Computed values

compound	space group	case	functional	remark	result
Y₄AsP₂Se	P2/m	-	r²SCAN+SOC	-	density of states within about 0.2 eV of the Fermi level 0.208 states/eV per atom
Cr7Ga3	C2/m	-	r²SCAN	doubtful	bulk modulus 90 GPa
Mg₄ZnS₅	R3m	-0.75% uniaxial deformation along [11-20]	LDA	-	hole mass (harmonic mean over directions) 0.673 m_e
K2Ag2TiSe4	C222	-	B3PW91	-	calculated smallest direct gap 2.834 eV; median energy of the optical transitions 6.362 eV
MgZr₄N₅	I4/m	-	r²SCAN+rVV10	-	density of states within about 0.2 eV of the Fermi level 0.215 states/eV per atom
MoCrIr₆	P4/mmm	-	PBEsol	-	energy of formation -0.26 eV/atom
Ru₇Ni	Fm-3m	-	SevenNet-0 (machine-learned potential)	-	bulk modulus 277 GPa
Co₂ZnGa	I4/mmm	-	r²SCAN	-	density of states within about 0.4 eV of the Fermi level 0.495 states/eV per atom; largest spin moment on one atom 1.573 μB
C₅H₈NO₃PS	P2₁/c	at 4.5 GPa	LDA	doubtful	mean electron mass 5.74 m_e
Ge₂STe	R3m	under biaxial strain of +1.5% in the (0001) plane, other dimensions fixed	HSE06@PBE	-	calculated band gap 0.60 eV
CuSi₂	Fm-3m	-	PBEsol	-	lowest optical phonon at the zone centre (negative if imaginary) 230.4 cm⁻¹
HfNbInC	P-3m1	-	HSE06	-	bulk modulus 155 GPa
Nb₄TaC₅	I4/m	-	r²SCAN	-	density of states within about 0.2 eV of the Fermi level 0.345 states/eV per atom
Ru₃GaC	Pm-3m	at the lattice parameters of Co₃GaC	HSE06	-	bulk modulus 747 GPa
PuPt₂Si₂	P4/nmm	(001) in-plane biaxial strain of +1%	r²SCAN	not the ground state	net moment 1.07 μB/atom
ScPO₄	Cmcm	-	SevenNet-l3i5+D3(BJ) (machine-learned potential)	-	bulk modulus 90 GPa